{"compound": "HfZr2Ni2Pd2P4", "space_group": "Pm", "method": "HSE06", "theoretical band gap [eV]": 0.00}
{"compound": "monoclinic C₁₀H₁₅NO₂S", "space_group": "P2₁", "method": "r2SCAN+rVV10", "nearest neighbours (H–O) [Å]": 1.00, "nearest neighbours (H–N) [Å]": 1.02, "nearest neighbours (C–H) [Å]": 1.08, "nearest neighbours (C–O) [Å]": 1.34, "nearest neighbours (C–C) [Å]": 1.38, "nearest neighbours (O–S) [Å]": 1.46}